First-principles data

[PBE0-D3(BJ)//ωB97X-D3(BJ)] the gas-phase dissociative ionization e⁻ + AsH(OH) → As(OH) + H⁺ + 2 e⁻ (remark: not checked against measurements): Eth (thermochemical, 0 K) = 16.39 eV
[PBE0-D3(BJ)/SMD//B3LYP-D4 with 12 explicit outer waters] reaction [Fe(H2O)6]³⁺ + C3H10N2 ⇌ [Fe(C3H11N2)(OH)(H2O)4]³⁺ + H2O in aqueous solution, ligand, in any protonation state: 1,3-diaminopropane (remark: the same calculation in ωB97M-V/SMD missed its lab check; the method's mean absolute error on like measurements is 2.2 log units): decadic logarithm of the complexation constant at 25 °C = 9.3
[r2SCAN+rVV10] tetragonal (P42/nmc) Hf0.5Zr0.5O2 with S on 3.12% of the anion sites, zero stress, one Hf16Zr16O62S2 special quasirandom structure (SQS) (remark: the tetragonal cell is distorted, and is tetragonal only on average): effective coordination number of sulfur = 3.9, average bond length of S = 2.546 Å
[transition-state theory on r2SCAN+rVV10] amorphous Al2O3 with 7.2 F per nm², etch step *AlF2 + HF(g) → *AlF2-F + H (on 1 O) (HF splitting its H-F bond), at a site with one Al that starts bonded to F at 1.65, F at 1.72, O at 1.79 and O at 1.82 Å, 1.11 nm² cell (remark: not checked against measurements; a higher saddle may lie on the way; a lower path may exist; one patch of a glass that a learned potential made; one site of one small amorphous model; the surface is metastable, as it has a lower form): common logarithm of the rate in s⁻¹ per empty site for crossing the barrier from the gas at 1 Torr and 250 °C = 3.3, common logarithm of the rate in s⁻¹ per empty site for crossing the barrier from the gas at 1 Torr and 600 °C = 2.9, base-10 logarithm of the first-order rate constant in s⁻¹ for reaction of the adsorbed reactant at 25 °C = -2.3, base-10 logarithm of the first-order rate constant in s⁻¹ for reaction of the adsorbed reactant at 250 °C = 4.1, base-10 logarithm of the first-order rate constant in s⁻¹ for reaction of the adsorbed reactant at 600 °C = 7.6